Computed values

1. SiO2 on the {0001} faces of 4H-SiC, O vacancy (charge 0; 0.7 Å into the amorphous SiO2 from the interface at the C face (000-1) of 4H-SiC; nearest its centre are Si at 1.2 Å, C at 1.2 Å and O at 2.1 Å) in a stack: PBEsol on HSE06 geometries (remark: atoms' shifts narrowly missed their lab check; one small model of the interface) initial-state contribution to the defect-induced C 1s binding-energy shift ΔE_B of an individual atom 3.2 Å from the defect center (algebraically lower of 2 distinct shifts at that distance) -0.20 eV, defect-induced C 1s XPS binding energy shift in the initial-state approximation for the one atom of the higher-valued of 2 types located 3.2 Å from the center of the defect 0.05 eV, defect-induced initial-state ΔE_B(O 1s) for one atom at a distance of 3.3 Å from the defect center -0.06 eV